First-principles data

r²SCAN+rVV10 run on shorted capacitor of wurtzite AlN (0001) on Pt(111) and under Ti-ended TiN(111), 8 cation planes thick, fcc Pt and rock-salt TiN strained to fit the film, abrupt single-domain model, polarized away from the top interface, at the interface that the polarization points away from (remark: not checked against measurements) finished: areal number density of film N to electrode Ti contacts = 12.0 per nm², smallest interatomic separation between film-side N and electrode-side Ti = 2.03 angstrom, mean contact distance d(N_film–Ti_electrode) = 2.03 angstrom, areal number density of film Al to electrode Ti contacts = 36.0 per nm², smallest interatomic separation between film-side Al and electrode-side Ti = 3.17 angstrom, mean contact distance d(Al_film–Ti_electrode) = 3.17 angstrom